Within DFT-LDA, antipolar orthorhombic (Pbca) ZrO$_{2}$ co-doped with 6.25 cat.% Ba and 12.5 cat.% Ta (stress-free, one quasi-random Zr26Ta4Ba2O64 cell) (remark: not checked against measurements) is found to have a smallest pseudocubic lattice constant of 5.016 Å, an intermediate edge length of the pseudocubic cell of 5.057 Å and a longest cell edge in the pseudocubic setting of 5.237 Å. Within PBEsol on HSE06 geometries, interstitial Ni in α-Al2O3 (space group R-3c) (charge +2, spin 1, about S6 symmetry, nucleus: Al with 6 O at 1.81 to 2.08 Å, 2.83 Å from the atom with the most spin, mean of 6 alike) is found to have a ∫(ρ↑ − ρ↓) dV over the atom's Voronoi cell of -0.001 electrons.